{"formula": "gas-phase dissociative ionization e⁻ + Pt(CO)2(PMe3) → Pt(CO)(PMe3) + CO⁺ + 2 e⁻", "xc": "ωB97M-V//ωB97X-D3(BJ)", "remark": "not checked against measurements", "thermodynamic threshold energy at 0 K [eV]": 15.14}
{"formula": "gas-phase dissociative ionization e⁻ + Co(CO)2(NO)(NMe3) → Co(CO)(NO)(NMe3)⁺ + CO + 2 e⁻", "xc": "B2GP-PLYP-D3(BJ)//ωB97X-D3(BJ)", "remark": "not checked against measurements", "thermodynamic threshold energy at 0 K [eV]": 8.07}
{"formula": "gas-phase dissociative attachment Rh(CO)(NH3) + e⁻ → CO + Rh(NH3)⁻, with Rh(NH3)⁻ held together only loosely", "xc": "CCSD(T)//ωB97X-D3(BJ)", "remark": "not checked against measurements", "thermodynamic threshold energy at 0 K [eV]": 2.22}
{"formula": "the gas-phase dissociative electron attachment e⁻ + TaCl3(OiPr)2 → TaCl2(OiPr)2⁻ + Cl", "xc": "PBE0-D3(BJ)//ωB97X-D3(BJ)", "remark": "not checked against measurements", "thermodynamic threshold energy at 0 K [eV]": 3.09}
{"formula": "hmds⁻ formation by dissociative electron attachment to gas-phase PH2(hmds), with neutral PH2 as co-fragment", "case": "hmds: bis(trimethylsilyl)amido", "xc": "r2SCAN-D4//ωB97X-D3(BJ)", "remark": "not checked against measurements", "thermodynamic threshold energy at 0 K [eV]": 0.61}
{"formula": "gas-phase dissociative electron attachment e⁻ + Sb(SiMe3)Cl2 → SbCl2 + SiMe3⁻", "xc": "r2SCAN-D4//ωB97X-D3(BJ)", "remark": "not checked against measurements", "thermodynamic threshold energy at 0 K [eV]": 1.69}
{"formula": "gas-phase dissociative electron attachment e⁻ + NbF4(NEtMe) → NbF3(NEtMe) + F⁻", "xc": "B2GP-PLYP-D3(BJ)//ωB97X-D3(BJ)", "remark": "not checked against measurements", "thermodynamic threshold energy at 0 K [eV]": 1.95}
{"formula": "gas-phase dissociative ionization e⁻ + CrO2(OH)(OiPr) → CrO(OH)(OiPr)⁺ + O + 2 e⁻", "xc": "ωB97M-V//ωB97X-D3(BJ)", "remark": "not checked against measurements; the double hybrid and the other functionals disagree", "thermodynamic threshold energy at 0 K [eV]": 12.70}